Computed values

* clean W(110) surface, surface W atom (bonded to 10 W, and to Si of the adsorbate; level with the adsorbate-free surface's top heavy atom) beside intact adsorbed SiH2Cl2, surface concentration Γ = 0.88 nm⁻²: r2SCAN+rVV10 (remark: at best metastable, as a reacted form is lower) minimum bond distance r$_{min}$(W–W) 2.69 angstrom, max. W-W bond distance 3.16 angstrom, tungsten–silicon bond distance to the adsorbate 3.06 angstrom